Simulation summary

formula & space group & theory & E$_{f}$ [eV atom⁻¹] \\
\hline
As1 Ni1 P1 Zr2 & P6$_{3}$/mmc & DFT (PBEsol) & -1.3 \\